With DFT-PBEsol, we obtain for a single Y atom adsorbed on Hf(0001) a closest Hf separation at the energetically most favourable adsorption site of 3.08 Å, an adatom height at the lowest-energy site, relative to the outermost atom of the clean surface of 2.43 Å and a size of the adatom's Hirshfeld spin moment at its lowest-energy binding site of 0.00 μ_B.
Calculations on the band of the bend of OH bonded to Hf (one mode per cell) at the reacting site after the step O-H* + RuCp2 → O-Ru(C5H5)* + CpH on hydroxylated m-HfO2(-111) with 2.3 terminal and 2.3 bridging OH groups per nm² (cell area 1.3 nm²) with r2SCAN+rVV10 (remark: not checked against measurements; the product may have lower forms) yield a surface-normal component of the infrared intensity per cell of 5.1 km/mol.